Calculated properties

We ran DFT (PBEsol) on hexagonal Ta2WCN2 in P-6m2 and found that its computed Eg is 0.0 eV. We ran HSE06 hybrid DFT on a two-dimensional crystal of P2SeS2 (same cell size and shape as As2SeS2) and found that its computed Eg is 3.2 eV. We ran HSE06@PBE on orthorhombic MgCdHg2Te4 in Pmm2 (uniaxially strained by -0.75% along [001]) and found that its computed Eg is 1.0 eV. We ran DFT (PBEsol) on Pb2SSe in P4/mmm and found that its average volume per atom is 27 Å3/atom. When monoclinic InCu7O4 in C2/m is calculated with DFT (PBEsol), the bulk elastic modulus is 90 GPa. When trigonal InGaPAs in P3m1 (pressurized to 4 GPa) is calculated with DFT (PBEsol), the average volume per atom is 23 Å3/atom. We ran DFT (PBE) on monoclinic PtPd2Cd in C2/m (under biaxial strain of +2.25% in the (100) plane, other dimensions fixed) and found that its computed Eg is 0.0 eV. When trigonal InAlCO in P3m1 ((0001) biaxial strain, ε = -2.4%) is calculated with DFT (PBEsol), the cell length a is 3.337 Å, the c lattice constant is 5.502 Å, the crystal density is 5.314 g/cm³, the average nearest-neighbor distance ⟨dNN⟩ is 1.983 Å, the shortest center-to-vertex distance in the Al coordination polyhedron is 1.920 Å and the longest Al–neighbour distance in the first coordination sphere is 1.979 Å. We ran r2SCAN meta-GGA on tetragonal SnBi in I-4m2 ((100) biaxial strain, ε = +1.2%) and found that its computed Eg is 0.0 eV. When rhombohedral LaYAl2O6 in R32 ((0001) biaxial strain, ε = -2.4%) is calculated with DFT (PBEsol), the out-of-plane strain ε⊥ for the (0001) orientation is 1.279 %. When trigonal Y2CdSe4 in P3m1 is calculated with DFT-LDA, the computed Eg (direct) is 0.431 eV. We ran PBE+D4 on trigonal Ga3SbAs2 in P3m1 and found that its computed Eg is 0.0 eV.